DFT results

1. a Si dangling bond (backed by two N and one O) near the interface of Si2N2O on Si(001), 3.4 Å into the amorphous Si2N2O from interface 2, total charge 0, reaction: Si-H + HF → Si-F + H2: r²SCAN + harmonic transition-state theory (remark: one path at one site in one model; only H's modes are counted; no tunnelling; not checked against measurements) k_H/k_D for the reverse reaction at 125 °C 1.3, k_H/k_D for the reverse reaction at 400 °C 1.6